Calculated properties

Formula	Space group	Theory	Mean atomic volume [Å3/atom]
ordered In0.4Al0.6As	R3m, rhombohedral	PET-OMAD-S (machine-learned potential)	25